Formula; Symmetry; Method; Result
Zr2SbP; P6_3/mmc; r2SCAN meta-GGA; "percent a-axis strain at 1% volumetric strain 0.37; percent change in lattice parameter c per 1% change in volume 0.26"
SmScSi; I4/mmm; r2SCAN meta-GGA; "percent a-axis strain at 1% volumetric strain 0.36; percent change in lattice parameter c per 1% change in volume 0.28"
calcium wolframate (CaWO4); I4_1/a; r2SCAN meta-GGA; "percent a-axis strain at 1% volumetric strain 0.30; percent change in lattice parameter c per 1% change in volume 0.41"
BaMg5As4; P-3m1; r2SCAN meta-GGA; "percent a-axis strain at 1% volumetric strain 0.32; percent change in lattice parameter c per 1% change in volume 0.36"
CaCo2P2; I4/mmm; r2SCAN meta-GGA; "percent a-axis strain at 1% volumetric strain 0.20; percent change in lattice parameter c per 1% change in volume 0.61"
tritin tetraoxide (Sn3O4); P2_1/c; r2SCAN+rVV10; "percent a-axis strain at 1% volumetric strain 0.72; percentage b-axis strain at 1% volumetric strain 0.24; percent change in lattice parameter c per 1% change in volume 0.05"
calcium triphosphide (CaP3); P-1; r2SCAN meta-GGA; "percent a-axis strain at 1% volumetric strain 0.23; percentage b-axis strain at 1% volumetric strain 0.52; percent change in lattice parameter c per 1% change in volume 0.31"
zinc orthosilicate-I; -; r2SCAN meta-GGA; "percent a-axis strain at 1% volumetric strain 0.37; percent change in lattice parameter c per 1% change in volume 0.26"
AgScO2; P6_3/mmc; r2SCAN meta-GGA; "percent a-axis strain at 1% volumetric strain 0.41; percent change in lattice parameter c per 1% change in volume 0.18"
Ba2Nb2O7; Cmc2_1; r2SCAN meta-GGA; "percent a-axis strain at 1% volumetric strain -0.14; percentage b-axis strain at 1% volumetric strain 0.51; percent change in lattice parameter c per 1% change in volume 0.64"
potarite (PdHg); P4/mmm; r2SCAN meta-GGA; "percent a-axis strain at 1% volumetric strain 0.34; percent change in lattice parameter c per 1% change in volume 0.33"
hematite (diiron trioxide); -; r2SCAN+U; "percent a-axis strain at 1% volumetric strain 0.30; percent change in lattice parameter c per 1% change in volume 0.41"